| Formula | Space group | System | Functional | Remark | m_e* [m0] | experiment |
|---|---|---|---|---|---|---|
| rock-salt LiCl | Fm-3m | at 3 GPa | RPBE | - | 0.44 | - |
| KAgCl2 | P-3m1 | on the lattice of RbAgCl2 | PBE | - | 0.40 | - |
| Sn2F3I | Cmcm | -0.5% uniaxial strain along [100] | PBEsol | - | 0.37 | - |
| CsBi | P21/c | +2.25% shear strain between [001] and [010] | r2SCAN | - | 0.55 | - |
| LaYGeI2 | - | sheet | PW91+SOC | doubtful: the gap is so narrow that the bands may be inverted | 0.25 | - |
| PbZrO3 | Pm-3m | constrained to the PbTiO3 lattice | PBEsol | - | 0.24 | - |
| Ge4SSeTe2 | C2/m | - | PBE | doubtful: the gap is so narrow that the bands may be inverted | 0.11 | - |
| BaSrZr2O6 | Pmm2 | uniaxially strained by +3% along [001] | PBEsol | - | 0.60 | - |
| Ta2O5 | Cmmm | - | PBEsol | doubtful | 0.39 | - |
| GeSi3O8 | P2/m | constrained to the SnSi3O8 lattice | PBEsol | - | 0.38 | - |
| zinc-blende GaN | - | uniaxially strained by +1.5% along [001] | r²SCAN+D3(BJ) | - | 0.17 | unstrained GaN (zincblende, F-43m): electron mass 0.15 m_e (band edge) |
| Ga3AlAs4 | I-42m | uniaxially strained by +2% along [100] | PBEsol | - | 0.04 | - |
| PtPdSe3S | P21 | - | PBEsol | doubtful: the gap is so narrow that the bands may be inverted | 0.42 | - |
| ZrSi3O8 | Fmm2 | -1.5% (100) biaxial strain | GLLB-SC | - | 0.83 | - |
| cubic CsSnBr3 | - | +0.5% (110) biaxial strain | LDA | doubtful: the gap is so narrow that the bands may be inverted | 0.07 | - |
| CdZnGa4O8 | F-43m | -3.6% (110) biaxial strain | PBEsol | - | 0.23 | - |
| GeSi2N4 | Pm | -1.5% biaxial strain in the (010) plane | GFN1-xTB (tight binding) | doubtful | 0.85 | - |
| MoSeTe | P-6m2 | +1.5% (0001) biaxial strain | LDA | - | 0.66 | - |
| H4NF | P63mc | +1% (0001) biaxial strain, out-of-plane dimension fixed | r2SCAN | - | 0.64 | - |
| 15R-SiC | R3m | +0.5% (0001) biaxial strain | GFN1-xTB (tight binding) | - | 0.56 | unstrained SiC (15R, R3m): electron mass 1 m_e |
| HgGe2Br6 | P-3m1 | - | LDA | - | 0.49 | - |
| WMoO6 | P4/n | uniaxially strained by -1.5% along [100] | vdW-DF-cx | doubtful: the result may have an error that comes from the set-up or the analysis | 0.25 | - |
| In2AlP2As | Imm2 | uniaxially strained by -2% along [010] | PBEsol | - | 0.08 | - |
| Sn2S3Se | Cm | at 3 gigapascals | LDA | doubtful | 0.28 | - |
| H4AsF | P63mc | - | PBEsol | - | 0.59 | - |
| InGaAl2P4 | Cm | - | PBEsol | - | 0.33 | - |
| CdSnGe2O7 | C2 | +1% uniaxial strain along [100] | LAK | - | 0.28 | - |
| ZnMgFeH6 | F-43m | - | mBJ | - | 1.10 | - |
| K4P3Br3 | Cm | - | PBE | doubtful | 1.41 | - |
| PbHgI4 | P3m1 | - | PBE+D3(BJ) | - | 0.58 | - |
| MgZnO2 | Cm | at 12 gigapascals | PBEsol | - | 0.28 | - |
| W3MoS4Se4 | P3m1 | -3% (0001) biaxial strain, out-of-plane dimension fixed | PBEsol | - | 0.41 | - |